PET-MAD run on BaCaH4 in Pmc21, orthorhombic, temperature: 800 finished: average coefficient of linear thermal expansion between 300 K and 800 K from MD simulations using a universal machine-learning potential = 33.3 ×10⁻⁶ K⁻¹
r²SCAN run on Pd6SiAs2 in P-62m, hexagonal finished: formation energy per atom = -0.51 eV per atom
DD-r²SCANH with spin-orbit coupling run on TlPb2BrCl6 in P21/m, monoclinic finished: calculated band gap = 3.22 eV
r²SCAN+rVV10 run on tetragonal LaC2 finished: ρ_calc = 5.32 g/cm3, E_hull (compound itself excluded from the hull) = -17 meV/atom, E_coh = 6.88 eV per atom, DOS at EF = 0.33 per eV per atom; vs experiment: density 5.29 g/cm³ (tetragonal, 298 K)
Our DFT code (PBEsol) run on SiO2: α-quartz with 2 N, 1 P and 1 H added, and 1 O and 1 Si removed, in charge state +1, structure bc82d8 finished: E − E_initial = -1.74 eV
Our DFT code (r²SCAN) run on SnS with 50% SnSe, doped with 10^19.6 cm⁻³ Li, grown at 650 °C with anion share 1 (remark: in holes, at the solubility limit) finished: log10 of the doping limit in cm⁻³ = 20.59
r²SCAN run on TcO2 in P42/mnm, tetragonal finished: bulk elastic modulus = 249 GPa
PBE bands corrected to HSE06 with PBE electron-phonon scattering, in energy-diffusion and device equations run on wz-AlGa3N4 (thickness t = 20 µm, doping N = 2.4 × 10¹⁶ cm⁻³) finished: BV = 1100 V, peak breakdown field = 3.27 MV/cm
Our DFT code (PBEsol) run on Si: silicon with 3 N added, in charge state −1, structure 6094b5 finished: E − E_initial = -3.97 eV
VASP (PBEsol with hybrid band edges) run on WSe2, doped with 10^17.1 cm⁻³ As, grown at 1100 °C with anion share 0.3 and 10^−3.5 bar of hydrogen, annealed at 425 °C finished: log₁₀ of the hole density in cm⁻³ = 16.44, acceptor level above the valence band maximum = 0.189 eV, common logarithm of the solubility per cubic centimeter = 19.69, supersaturation of the dopant = -0.870 eV
GGA-PBE run on SrCu4Sn2 in I4/mcm, tetragonal finished: ρ_calc = 7.20 g/cm3, E_hull (compound itself excluded from the hull) = 30 meV/atom, E_coh = 3.37 eV per atom, DOS at EF = 0.31 per eV per atom
r²SCAN+rVV10 run on K3Ir4Ge4 in I-43m, (211) surface finished: specific surface energy = 1.03 J m-2
optB86b-vdW run on CsSb4O6I in P6/mmm, hexagonal finished: formation energy per atom = -1.41 eV per atom
r²SCAN+rVV10 run on TaO2F in P4/mmm, tetragonal, (101) face finished: specific surface energy = 0.65 J m-2
r²SCAN run on PtAl3 in Pnma, orthorhombic finished: ρ_calc = 7.04 g/cm3, E_hull (compound itself excluded from the hull) = 35 meV/atom, E_coh = 4.81 eV per atom, DOS at EF = 0.25 per eV per atom
Quantum ESPRESSO (PBE, charged gate) run on Br|Si3|CN at −2% strain with 25×10¹² electrons per cm² finished: Stark-induced change in the band gap = 17 meV, applied gate bias = 1.92 V, capacitance-equivalent oxide thickness = 1.37 nm